Computed values

When HCHO adsorbed on Al-terminated Al3Ti(110) is calculated with RPBE//rev-vdW-DF2 (remark: the same calculation in rev-vdW-DF2 missed its lab check on binding energies), the Gibbs adsorption energy within the harmonic approximation at 200 °C and 10 Pa is 0.50 eV, the Gibbs adsorption energy within the harmonic approximation at 300 °C and 10 Pa is 0.76 eV and the Gibbs adsorption energy within the harmonic approximation at 400 °C and 10 Pa is 1.02 eV.

We ran RPBE//rev-vdW-DF2 on CH2CHCCH* on Co/Si-terminated CoSi2(110) (remark: the same calculation in rev-vdW-DF2 missed its lab check on binding energies) and found that its Gibbs adsorption energy within the harmonic approximation at 200 °C and 10 Pa is -0.24 eV, its Gibbs adsorption energy within the harmonic approximation at 300 °C and 10 Pa is 0.07 eV and its Gibbs adsorption energy within the harmonic approximation at 400 °C and 10 Pa is 0.37 eV.

When Al(C2H5)2I adsorbate on Al-terminated γ-TiAl (110) is calculated with optB88-vdW//rev-vdW-DF2 (remark: the same calculation in rev-vdW-DF2 missed its lab check on binding energies; some starts fell apart, so it may be short-lived), the Gibbs adsorption energy within the harmonic approximation at 200 °C and 10 Pa is -0.04 eV, the Gibbs adsorption energy within the harmonic approximation at 300 °C and 10 Pa is 0.25 eV and the Gibbs adsorption energy within the harmonic approximation at 400 °C and 10 Pa is 0.54 eV.

When Ni(iPr-amd)2 adsorbed on Ni-terminated δ-Ni2Si(100) (axes b < a < c) (iPr-amd: N,N'-diisopropylacetamidinate) is calculated with rev-vdW-DF2 (remark: this method missed its lab check on binding energies), the Gibbs adsorption energy within the harmonic approximation at 200 °C and 10 Pa is -1.44 eV, the Gibbs adsorption energy within the harmonic approximation at 300 °C and 10 Pa is -1.07 eV and the Gibbs adsorption energy within the harmonic approximation at 400 °C and 10 Pa is -0.71 eV.

When AlH2(N(CH3)2) adsorbed on Al/Ir-terminated IrAl(110) is calculated with rev-vdW-DF2 (remark: this method missed its lab check on binding energies; a bond is so stretched that an adsorbate may be little more than its pieces), the Gibbs adsorption energy within the harmonic approximation at 200 °C and 10 Pa is -2.38 eV, the Gibbs adsorption energy within the harmonic approximation at 300 °C and 10 Pa is -2.13 eV and the Gibbs adsorption energy within the harmonic approximation at 400 °C and 10 Pa is -1.89 eV.

We ran rev-vdW-DF2 on AlH2F* on Ru(0001) (remark: this method missed its lab check on binding energies) and found that its Gibbs adsorption energy within the harmonic approximation at 200 °C and 10 Pa is -2.26 eV, its Gibbs adsorption energy within the harmonic approximation at 300 °C and 10 Pa is -2.01 eV and its Gibbs adsorption energy within the harmonic approximation at 400 °C and 10 Pa is -1.77 eV.

When CH3C(CH3)NH/ε-TaN(10-11) (N-terminated surface) is calculated with r2SCAN+rVV10//rev-vdW-DF2 (remark: the same calculation in rev-vdW-DF2 missed its lab check on binding energies), the Gibbs adsorption energy within the harmonic approximation at 200 °C and 10 Pa is -1.90 eV, the Gibbs adsorption energy within the harmonic approximation at 300 °C and 10 Pa is -1.61 eV and the Gibbs adsorption energy within the harmonic approximation at 400 °C and 10 Pa is -1.32 eV.

We ran r2SCAN+rVV10//rev-vdW-DF2 on CH3NCH2 adsorbed on Si-terminated TiSi2(111) (Strukturbericht C54) (remark: the same calculation in rev-vdW-DF2 missed its lab check on binding energies) and found that its Gibbs adsorption energy within the harmonic approximation at 200 °C and 10 Pa is -0.52 eV, its Gibbs adsorption energy within the harmonic approximation at 300 °C and 10 Pa is -0.24 eV and its Gibbs adsorption energy within the harmonic approximation at 400 °C and 10 Pa is 0.04 eV.

We ran optB88-vdW//rev-vdW-DF2 on cyclo[CH2CH2CH2CH2CHCH] adsorbed on Mo(111) (remark: the same calculation in rev-vdW-DF2 missed its lab check on binding energies) and found that its Gibbs adsorption energy within the harmonic approximation at 200 °C and 10 Pa is -0.23 eV, its Gibbs adsorption energy within the harmonic approximation at 300 °C and 10 Pa is 0.05 eV and its Gibbs adsorption energy within the harmonic approximation at 400 °C and 10 Pa is 0.33 eV.

When RhCp(CO)2 adsorbed on Rh(111) is calculated with r2SCAN+rVV10//rev-vdW-DF2 (remark: the same calculation in rev-vdW-DF2 missed its lab check on binding energies; the slab's lower magnetic state isn't used), the Gibbs adsorption energy within the harmonic approximation at 200 °C and 10 Pa is -2.24 eV, the Gibbs adsorption energy within the harmonic approximation at 300 °C and 10 Pa is -1.95 eV and the Gibbs adsorption energy within the harmonic approximation at 400 °C and 10 Pa is -1.67 eV.

When surface-bound C2H2 on aluminum-terminated Al3Ta(110) is calculated with r2SCAN+rVV10//rev-vdW-DF2 (remark: the same calculation in rev-vdW-DF2 missed its lab check on binding energies), the Gibbs adsorption energy within the harmonic approximation at 200 °C and 10 Pa is -0.62 eV, the Gibbs adsorption energy within the harmonic approximation at 300 °C and 10 Pa is -0.36 eV and the Gibbs adsorption energy within the harmonic approximation at 400 °C and 10 Pa is -0.11 eV.

We ran optB88-vdW//rev-vdW-DF2 on WO2I adsorbed on W(110) (remark: the same calculation in rev-vdW-DF2 missed its lab check on binding energies; some starts fell apart, so it may be short-lived) and found that its Gibbs adsorption energy within the harmonic approximation at 200 °C and 10 Pa is -3.87 eV, its Gibbs adsorption energy within the harmonic approximation at 300 °C and 10 Pa is -3.56 eV and its Gibbs adsorption energy within the harmonic approximation at 400 °C and 10 Pa is -3.27 eV.